Calculated properties

1. a-InGaZnO4 (cooling rate 270 K/ps), O atom (bonded to 2 In and 1 Ga; 3.11 Å from the defect) at interstitial H (charge -1; as a hydroxyl; nearest metals Ga at 2.4 Å, In at 2.5 Å, Zn at 2.5 Å, In at 2.8 Å and In at 2.8 Å): r2SCAN (remark: such values missed their lab check; a learned potential made the glass; metals trap two of the electrons, and in HSE06 such forms are almost never as stable as charge +1; includes a lasting rearrangement of the glass) quadrupole coupling C_Q of ¹⁷O 5.91 MHz, field-gradient asymmetry η 0.11